## Sn3CGe2 (space group #119)
r²SCAN+rVV10 results
volume: 23.9 Å³/atom

## LiAg4Sb2 (space group R-3m)
PET-MAD-S 1.6 (machine-learned potential) results
volume: 20.4 Å³/atom